{"formula": "P6_3mc AlN with a substitutional C_Al concentration of 6.7×10²⁰ cm⁻³ (1.39% of Al sites)", "case": "neutral dopants repeated periodically, r2SCAN lattice constants of the undoped host, site symmetry m (Cs), SOC neglected", "xc": "TASK on r²SCAN geometries", "remark": "not checked against measurements; another form is close in energy, and other methods may prefer it", "magnetic moment per impurity atom [Bohr magnetons]": 1, "local magnetic moment of C [Bohr magnetons]": 0.50, "spin moment on the atoms adjacent to C [Bohr magnetons]": -0.02}
{"formula": "heavily zinc-doped 3C-SiC (F-43m, doping concentration 1.5×10²¹ cm⁻³, 3.12% C-site substitution)", "case": "periodically repeated neutral dopants, lattice constants fixed at the undoped r2SCAN values, no SOC", "xc": "TASK on r²SCAN geometries", "remark": "not checked against measurements", "magnetic moment per impurity atom [Bohr magnetons]": 2, "local magnetic moment of Zn [Bohr magnetons]": 0.41, "spin moment on the atoms adjacent to Zn [Bohr magnetons]": 0.43}
{"formula": "SiGe (F-43m) at a substitutional Mg doping level of 3.7×10²⁰ cm⁻³ (Ge-site dopant fraction x = 1.56%)", "case": "ordered alloy supercell, periodic charge-neutral doping, pristine r2SCAN lattice constants, SOC not included", "xc": "TASK on r²SCAN geometries", "remark": "not checked against measurements; its carriers are neither clearly free nor bound", "magnetic moment per impurity atom [Bohr magnetons]": 1.41, "local magnetic moment of Mg [Bohr magnetons]": 0.04, "spin moment on the atoms adjacent to Mg [Bohr magnetons]": 0.28}
{"formula": "GaAs (F-43m) with Pb on 3.12% of the Ga sites (6.9×10²⁰ cm⁻³)", "case": "periodic array of neutral dopants, at the undoped r2SCAN lattice, no spin-orbit coupling", "xc": "r2SCAN", "remark": "not checked against measurements; its carriers are neither clearly free nor bound", "magnetic moment per impurity atom [Bohr magnetons]": 0.25, "local magnetic moment of Pb [Bohr magnetons]": 0.03, "spin moment on the atoms adjacent to Pb [Bohr magnetons]": 0.09}
{"formula": "cubic BN (F-43m) with Mg on 3.12% of the B sites (2.7×10²¹ cm⁻³)", "case": "periodic array of neutral dopants, at the undoped r2SCAN lattice, no spin-orbit coupling", "xc": "LAK on r²SCAN geometries", "remark": "not checked against measurements; its carriers are neither clearly free nor bound", "magnetic moment per impurity atom [Bohr magnetons]": 0.94, "local magnetic moment of Mg [Bohr magnetons]": 0.03, "spin moment on the atoms adjacent to Mg [Bohr magnetons]": 0.36}
{"formula": "Re-doped 2H-WSe2 (P63/mmc) with 2% of W sites substituted (3.2×10²⁰ cm⁻³)", "case": "bulk, neutral dopants in a periodic supercell, pristine r2SCAN+rVV10 lattice constants, C2v site symmetry, SOC neglected", "xc": "r²SCAN on r²SCAN+rVV10 geometries", "remark": "not checked against measurements; another form is close in energy, and other methods may prefer it", "magnetic moment per impurity atom [Bohr magnetons]": 0.99, "local magnetic moment of Re [Bohr magnetons]": 0.44, "spin moment on the atoms adjacent to Re [Bohr magnetons]": 0.07}